r²SCAN run on Fe4PtRe3 [Fmm2] (remark: doubtful: it includes the strain energy of another functional's geometry) finished: formation energy referenced to the Pmma phases of ReFe and PtFe = 151.8 meV atom⁻¹